{"formula": "Ba2SrNb3O9", "sg": "P-3m1", "xc": "PBE", "formation energy per atom [eV atom⁻¹]": -2.85}
{"formula": "TaMoTe4", "sg": "P2/m", "xc": "rVV10", "formation energy per atom [eV atom⁻¹]": -0.13}
{"formula": "AgInO3", "sg": "R3m", "xc": "PBE", "formation energy per atom [eV atom⁻¹]": -0.66}
{"formula": "Cd4Zn2S3Se3", "sg": "P3m1", "xc": "PET-OMAD-S+D3(BJ) (machine-learned potential)", "formation energy per atom [eV atom⁻¹]": -0.59}
{"formula": "TiWO5", "sg": "I4mm", "xc": "PBE", "formation energy per atom [eV atom⁻¹]": -2.40}
{"formula": "TaWCrN3", "sg": "P-6", "xc": "PBEsol", "formation energy per atom [eV atom⁻¹]": -0.63}
{"formula": "HfTa2S5Se", "sg": "P3m1", "xc": "PBE", "remark": "doubtful: it includes the strain energy of another functional's geometry", "formation energy per atom [eV atom⁻¹]": -1.21}
{"formula": "ordered Mg0.5Zn0.5O", "sg": "C2", "xc": "SevenNet-l3i5 (machine-learned potential)", "formation energy per atom [eV atom⁻¹]": -2.00}
{"formula": "CaAl2HfO6", "sg": "I-42m", "xc": "PBEsol", "formation energy per atom [eV atom⁻¹]": -3.18}
{"formula": "Sb2TiFeO6", "sg": "Pmm2", "xc": "LAK", "remark": "not the ground state; doubtful: it includes the strain energy of another functional's geometry", "formation energy per atom [eV atom⁻¹]": -1.94}
{"formula": "Al5InAsSb5", "sg": "Cm", "xc": "PET-OMAD-S (machine-learned potential)", "formation energy per atom [eV atom⁻¹]": -0.14}
{"formula": "Fe5Pt2Ni4Ag", "sg": "Pmm2", "xc": "PBEsol", "formation energy per atom [eV atom⁻¹]": -0.02}
{"formula": "CaCdCl4", "sg": "C2/m", "xc": "PBE+D3(BJ)", "formation energy per atom [eV atom⁻¹]": -1.87}
{"formula": "BiAsSTe2", "sg": "R3m", "xc": "PET-MAD-S 1.6 (machine-learned potential)", "remark": "doubtful: it includes the strain energy of another functional's geometry", "formation energy per atom [eV atom⁻¹]": -0.08}
{"formula": "MnVAs2Br2", "sg": "Pm", "xc": "SevenNet-0 (machine-learned potential)", "remark": "doubtful: it relaxed to a cell whose proportions differ from the given one's by over 8%", "formation energy per atom [eV atom⁻¹]": -0.29}
{"formula": "cubic PbHfO3", "xc": "PBEsol", "formation energy per atom [eV atom⁻¹]": -2.63}